Simulation summary

Crystal, Space group, Case, Theory, Result, experiment
rutile germanium dioxide, "P42/mnm, no. 136", -, HSE06@PBE, calculated band gap 3.41 eV, band gap 4.68 eV (rutile)
ZrMoS4, Cm, "sheet, 1 layer", PBE+D3(BJ), work function Φ 6.11 eV, -